Computed values

According to HSE06 on r2SCAN geometries, an O atom (bonded to 1 In, 1 Ga and 1 Zn; 3.59 Å from the defect) at an O vacancy holding one H (charge -1; as H on metal; the missing O was bonded to 3 In; nearest metals In at 2.0 Å, In at 2.6 Å, In at 2.9 Å, Zn at 3.1 Å and In at 3.6 Å) in low-density amorphous structure of InGaZnO₄ at 4.75 grams per cubic centimetre (remark: such values missed their lab check; a learned potential made the glass; metals trap two of the electrons, and in HSE06 such forms are almost never as stable as charge +1; the sign means little, as η is near 1) has a ¹⁷O quadrupolar coupling constant C_Q of 5.77 MHz.